SCAN predicts that cubic ZrRuCoGe (zirconium ruthenium cobalt germanide) in F-43m has a net spin moment of 0.25 μ_B/atom.
HSE06 predicts that rhombohedral Ag3GeF7 in R3m has a calculated electronic band gap of 2.72 eV.
PBEsol predicts that monoclinic PbSi6CGe6 in Cm (-1% (001) biaxial strain) has a strain-induced change in total energy of 2.287 meV atom⁻¹ and an average of the two in-plane principal stresses (tension taken as positive) of -1.778 GPa.
HSE06 gives orthorhombic SrCuInS3 (strontium copper indium sulfide) in Cmcm (uniaxial strain ε = -1.5% along [001]) a calculated direct band gap of 1.598 eV.
BEEF-vdW gives orthorhombic Cd-Ga compound CdGa3 in Cmmm a density of states N(E) averaged over approximately E_F ± 0.2 eV of 0.404 states/eV per atom.
revM06 gives monoclinic Bi3SbV4O16 in P2 (-0.8% (100) biaxial strain) a calculated electronic band gap of 4.85 eV.
HSE06 predicts that tetragonal Zr-Cu-Ni compound Zr4CuNi in I422 has a density of states N(E) averaged over approximately E_F ± 0.2 eV of 0.700 states/eV per atom, an elastic stiffness coefficient c11 of 140.8 GPa, an elastic stiffness coefficient c12 of 136.8 GPa, an elastic stiffness coefficient c13 of 92.83 GPa, an elastic stiffness coefficient c33 of 135.5 GPa and an elastic stiffness coefficient c44 of 14.80 GPa.
PBEsol+DMFT predicts that tetragonal Ti-Pt-Al compound TiPtAl2 in P4/mmm has a largest long-lived d-shell local moment in the paramagnetic state of 0.181 μB, a max. d-shell μ_inst of 1.629 μB and a QP mass enhancement of 1.137.
r2SCAN predicts that rhombohedral RhBO3 in R-3c has a frequency of the lowest Γ-point optical mode (negative values denote imaginary frequencies) of 269.6 cm^-1.
HSE06 predicts that tetragonal Pt5AgSi (platinum silver silicide) in P4/mmm has an E_form of -0.37 eV per atom.
r2SCAN gives cubic Cd-Sn-Bi compound CdSnBi2 in Fm-3m (at 1.5 GPa) a density of states N(E) averaged over approximately E_F ± 0.2 eV of 0.534 states/eV per atom and a ⟨v_F⟩ of 9.226 10⁵ m/s.
LDA gives Ni2Cu4Al9 in P-3m1 (remark: doubtful: it includes the strain energy of another functional's geometry) an E_form of -0.37 eV per atom.